Simulation summary

According to DFT-r2SCAN, Cu_i migration along the (0001) twin boundary of WC-structure TaN (remark: not checked against measurements) has a point-defect segregation energy from bulk TaN (negative if exothermic) of -0.03 eV.